Simulation summary

Crystal; Theory; Remark; Work of interfacial separation [J/m^2]
Ti3SiC2(0001) (P63/mmc) grown on CaMg2N2(0001) (P-3m1); r²SCAN+rVV10; this method failed a lab check: work of separation; 2.26